Computed values

| Compound | Case | Method | Remark | b(⁹¹Zr) (axial hf coupling, A∥ = a + 2b) [MHz] |
|---|---|---|---|---|
| m-ZrO2 | tantalum–scandium defect pair (Ta(Zr)–Sc(Zr)), charge -1, spin 1/2, about C1 symmetry, nucleus: Zr with 7 O at 2.06 to 2.26 Å, 3.47 Å from the atom with the most spin | DD-PBE0 on HSE06 geometries | hardly checked against measurements for such a metal; the isotropic part lacks core polarization | -0.58 |